HSE06 hybrid DFT run on Ba3Hf2VO9 in P-3m1, trigonal, neutral Hf self-interstitial (Hf(i)), 30-atom cell, from the pure elements (remark: doubtful: it includes the strain energy of another functional's geometry) finished: defect formation energy = 4.5 eV
GGA-PBEsol run on Ge6SSe3Te2 in P3m1, neutral S-on-Se antisite (site 2 of 3), 36-atom cell, from the pure elements finished: defect formation energy = 0.0 eV
GGA-PBEsol run on MnPt4PdAs in P4/mmm, tetragonal, neutral Pd self-interstitial (Pd(i)), 28-atom cell, from the pure elements finished: defect formation energy = 1.4 eV
HSE06 hybrid DFT run on TiRuNiAl in F-43m, cubic, neutral Al-on-Ni antisite defect (Al(Ni)), 32-atom cell, from the pure elements (remark: doubtful: it includes the strain energy of another functional's geometry) finished: defect formation energy = 0.6 eV